Simulation summary

LaFe2Si (space group R-3m), (11-20) surface, 4.0 Å film by PBEsol+SOC (remark: doubtful: it includes the strain energy of another functional's geometry) → surface energy per unit area 1.79 J m-2
Gd2B3C2 (space group Cmmm), (010) facet, 13.6 Å thick layer by r²SCAN → surface energy per unit area 2.99 J m-2
Mg4Zn3 (space group P63/m), (10-11) surface, 7.7 Å film by HSE06 (remark: doubtful: it includes the strain energy of another functional's geometry) → surface energy per unit area 0.80 J m-2
InAuSc (space group P6_3/mmc), (10-10) facet, 12.4 Å thick layer by r²SCAN+SOC (remark: doubtful: it includes the strain energy of another functional's geometry) → surface energy per unit area 1.33 J m-2
Cu2MgCaP2 (space group P-3m1), (11-20) facet, 5.9 Å thick layer by PET-OMAD-S (machine-learned potential) → surface energy per unit area 1.13 J m-2
AlGaNAs (space group P222_1), (110) facet, 10.7 Å thick layer by TM (remark: doubtful: it includes the strain energy of another functional's geometry) → surface energy per unit area 0.45 J m-2
ordered Sn0.4Ge0.6Se0.2Te0.8 (space group R3m), (11-20) facet, 4.3 Å thick layer by r²SCAN → surface energy per unit area 0.20 J m-2
TaAlCa2O6 (space group P2_1/c), (010) facet, 8.1 Å thick layer by SevenNet-l3i5 (machine-learned potential) → surface energy per unit area 1.32 J m-2
Zn2ZrMg (space group P4/mmm), (110) facet, 10.9 Å thick layer by r²SCAN → surface energy per unit area 1.32 J m-2
Co3Ir2 (space group I4/mmm), (110) facet, 3.7 Å thick layer by r²SCAN (remark: doubtful) → surface energy per unit area 2.66 J m-2
Au6HfMg5 (space group C2/m), (100) facet, 7.0 Å thick layer by LDA (remark: doubtful: it includes the strain energy of another functional's geometry) → surface energy per unit area 1.04 J m-2
CuPtCo (space group I4mm), (100) facet, 4.0 Å thick layer by PET-OMat-S (machine-learned potential) → surface energy per unit area 1.94 J m-2
Y6SbTe3S2 (space group C2/m), (010) facet, 12.3 Å thick layer by PET-MAD-S 1.6 (machine-learned potential) → surface energy per unit area 0.97 J m-2
Sn2AgPd (space group P-3m1), (10-10) facet, 10.8 Å thick layer by HSE03 (remark: doubtful: it includes the strain energy of another functional's geometry) → surface energy per unit area 0.79 J m-2
HfBe2 (space group P6/mmm), (11-20) facet, 9.4 Å thick layer by LDA (remark: doubtful: it includes the strain energy of another functional's geometry) → surface energy per unit area 2.79 J m-2
ruthenium (space group Fm-3m), (110) facet, 12.0 Å thick layer by r²SCAN → surface energy per unit area 2.93 J m-2
indium monotelluride (space group I4/mcm), (101) facet, 5.4 Å thick layer by MACE-MPA-0 (machine-learned potential) → surface energy per unit area 0.12 J m-2
Ti2PtAl3 (space group P63/mmc), (10-10) surface, 13.4 Å film by r²SCAN (remark: doubtful: it includes the strain energy of another functional's geometry) → surface energy per unit area 1.68 J m-2
Al6AsSb5 (space group C2), (100) facet, 19.3 Å thick layer by PBEsol → surface energy per unit area 0.63 J m-2
CuMgBaAs2 (space group I-4m2), (100) facet, 6.3 Å thick layer by PBEsol → surface energy per unit area 0.88 J m-2
Al4Ni3Ti (space group I4/mmm), (100) facet, 9.7 Å thick layer by SevenNet-0 (machine-learned potential) → surface energy per unit area 1.32 J m-2
InZr6C (space group R-3), (11-20) facet, 4.3 Å thick layer by PET-OMAD-S (machine-learned potential) → surface energy per unit area 1.59 J m-2
Y3Sb2S (space group P-3m1), (10-10) facet, 14.4 Å thick layer by r²SCAN → surface energy per unit area 1.39 J m-2
Au5Y4La (space group P4/mmm), (110) facet, 7.5 Å thick layer by HSE06 (remark: doubtful: it includes the strain energy of another functional's geometry) → surface energy per unit area 1.00 J m-2